Simulation summary

| crystal | space group | case | functional | result |
|---|---|---|---|---|
| Ag3Cu(100) | P4/nmm | film thickness 8.5 Å | GGA-PBEsol | work function 4.39 eV |
| Hf4CuZn | P4/mcc | Hf_Cu (q = 0), supercell of 24 atoms | GGA-PBEsol | electronic DOS in a window of about ±0.4 eV centered on the Fermi energy 1.010 states/eV per atom |